Simulation summary

orthorhombic Zn3MgO4 in Pmn21, no. 31; r2SCAN; vertical energy gap from the conduction band edge to the next band up 4.41 eV; closest approach in energy of the top valence band to the next lower band around the VBM 0.00 eV; hole effective mass in the lightest direction 2.19 m_0; hole effective mass in the heaviest direction 3.28 m_0; abs(E_v↑ − E_v↓) 0.00 eV; VB1–VB2 splitting at the VBM 0.01 eV
Cd2AuAlS4 in I-42m; r2SCAN; vertical energy gap from the conduction band edge to the next band up 2.04 eV; closest approach in energy of the top valence band to the next lower band around the VBM 0.26 eV; hole effective mass in the lightest direction 1.85 m_0; hole effective mass in the heaviest direction 4.18 m_0; abs(E_v↑ − E_v↓) 0.00 eV; VB1–VB2 splitting at the VBM 0.97 eV
rhombohedral TlF3 (thallium(III) fluoride) in R-3c, no. 167; r2SCAN; vertical energy gap from the conduction band edge to the next band up 4.62 eV; closest approach in energy of the top valence band to the next lower band around the VBM 0.00 eV; hole effective mass in the lightest direction 1.39 m_0; hole effective mass in the heaviest direction 2.30 m_0; abs(E_v↑ − E_v↓) 0.00 eV; VB1–VB2 splitting at the VBM 0.36 eV
monoclinic Cd3HgAs2Br2 in P2/m, no. 10; r²SCAN+rVV10; vertical energy gap from the conduction band edge to the next band up 1.25 eV; closest approach in energy of the top valence band to the next lower band around the VBM 0.19 eV; hole effective mass in the lightest direction 0.16 m_0; hole effective mass in the heaviest direction 2.82 m_0; abs(E_v↑ − E_v↓) 0.00 eV; VB1–VB2 splitting at the VBM 1.04 eV
Mg4HfN4 in Cmcm; r2SCAN; vertical energy gap from the conduction band edge to the next band up 1.81 eV; closest approach in energy of the top valence band to the next lower band around the VBM 0.04 eV; hole effective mass in the lightest direction 0.91 m_0; hole effective mass in the heaviest direction 6.37 m_0; abs(E_v↑ − E_v↓) 0.00 eV; VB1–VB2 splitting at the VBM 0.33 eV
rhombohedral SnP2Se3S3 in R3, no. 146; r²SCAN+rVV10; vertical energy gap from the conduction band edge to the next band up 2.09 eV; closest approach in energy of the top valence band to the next lower band around the VBM 0.41 eV; hole effective mass in the lightest direction 0.57 m_0; hole effective mass in the heaviest direction 38.57 m_0; abs(E_v↑ − E_v↓) 0.00 eV; VB1–VB2 splitting at the VBM 0.53 eV
orthorhombic CrNdSe3 in Pnma, no. 62; r2SCAN; vertical energy gap from the conduction band edge to the next band up 0.54 eV; closest approach in energy of the top valence band to the next lower band around the VBM 0.00 eV; hole effective mass in the lightest direction 0.28 m_0; hole effective mass in the heaviest direction 2.38 m_0; abs(E_v↑ − E_v↓) 0.00 eV; VB1–VB2 splitting at the VBM 0.24 eV
Tl2NiGeO6 in P21/c; r²SCAN+U; vertical energy gap from the conduction band edge to the next band up 2.40 eV; closest approach in energy of the top valence band to the next lower band around the VBM 0.00 eV; hole effective mass in the lightest direction 1.76 m_0; hole effective mass in the heaviest direction 15.99 m_0; abs(E_v↑ − E_v↓) 0.00 eV; VB1–VB2 splitting at the VBM 0.04 eV
monoclinic Al2Ca3Ge3O12 in C2, no. 5; r2SCAN; vertical energy gap from the conduction band edge to the next band up 2.34 eV; closest approach in energy of the top valence band to the next lower band around the VBM 0.14 eV; hole effective mass in the lightest direction 4.02 m_0; hole effective mass in the heaviest direction 18.39 m_0; abs(E_v↑ − E_v↓) 0.00 eV; VB1–VB2 splitting at the VBM 0.19 eV
Bi2HfO4S in P4/mmm; r²SCAN+rVV10; vertical energy gap from the conduction band edge to the next band up 2.23 eV; closest approach in energy of the top valence band to the next lower band around the VBM 0.39 eV; hole effective mass in the lightest direction 0.53 m_0; hole effective mass in the heaviest direction 0.87 m_0; abs(E_v↑ − E_v↓) 0.00 eV; VB1–VB2 splitting at the VBM 0.49 eV
MgZn7O8 in F-43m; r2SCAN; vertical energy gap from the conduction band edge to the next band up 4.40 eV; closest approach in energy of the top valence band to the next lower band around the VBM 0.00 eV; hole effective mass in the lightest direction 1.71 m_0; hole effective mass in the heaviest direction 1.71 m_0; abs(E_v↑ − E_v↓) 0.00 eV; VB1–VB2 splitting at the VBM 0.00 eV
monoclinic AlGaAgNaO4 in P2/m, no. 10; r²SCAN+rVV10; vertical energy gap from the conduction band edge to the next band up 1.27 eV; closest approach in energy of the top valence band to the next lower band around the VBM 0.03 eV; hole effective mass in the lightest direction 1.79 m_0; abs(E_v↑ − E_v↓) 0.00 eV; VB1–VB2 splitting at the VBM 0.05 eV
monoclinic TiPbSr2O6 in P21/c, no. 14; r2SCAN; vertical energy gap from the conduction band edge to the next band up 0.84 eV; closest approach in energy of the top valence band to the next lower band around the VBM 0.04 eV; hole effective mass in the lightest direction 1.03 m_0; abs(E_v↑ − E_v↓) 0.00 eV; VB1–VB2 splitting at the VBM 0.07 eV
hexagonal Hf3Ba3Si2O13 in P-62m, no. 189; r2SCAN; vertical energy gap from the conduction band edge to the next band up 0.27 eV; closest approach in energy of the top valence band to the next lower band around the VBM 0.00 eV; hole effective mass in the lightest direction 3.47 m_0; hole effective mass in the heaviest direction 29.05 m_0; abs(E_v↑ − E_v↓) 0.00 eV; VB1–VB2 splitting at the VBM 0.08 eV
monoclinic Hf2Pb3O9F2 in C2/c, no. 15; r²SCAN+rVV10; vertical energy gap from the conduction band edge to the next band up 1.88 eV; closest approach in energy of the top valence band to the next lower band around the VBM 0.01 eV; hole effective mass in the lightest direction 2.33 m_0; abs(E_v↑ − E_v↓) 0.00 eV; VB1–VB2 splitting at the VBM 0.06 eV